{"compound": "fluorinated α-Al2O3 (0001) surface with an F coverage of 15.3 nm⁻²", "system": "reaction Al(TMEDA)* + 3 F* → Al vacancy + AlF3(TMEDA)(g) (TMEDA = tetramethylethylenediamine) at a top Al atom (originally bonded to 3 O and 3 F), surface unit cell of 1.37 nm²", "method": "r2SCAN+rVV10", "remark": "not checked against measurements; a state may be metastable", "etch product desorption energy [eV]": 3.01}